a mean-field microkinetic model on r2SCAN+rVV10//rev-vdW-DF2 (worse than guessing on published processes) predicts that ABC-type thermal ALD of W on W(110) (A = WCl₆, B = CH₃CH₂I, C = H₂) (doses: 10 Pa for 2 s then 100 Pa for 10 s then 100 Pa for 10 s, with 5 s purges) (remark: this model missed its lab check; no growth of W, with solid WCl4 favoured; that may be false, as this functional puts deposition too far uphill) has a net W growth per cycle (100 °C) of 0.00 atoms/nm².